TiV2Ru3 in P4/mmm, tetragonal was studied in r2SCAN, where its cohesive energy equals 5.95 eV per atom.